First-principles data

Ni (Fm-3m), Mg substituting for Ni, 1 in 27 by hybrid DFT (HSE06) (remark: doubtful) → substitution energy -2.1 eV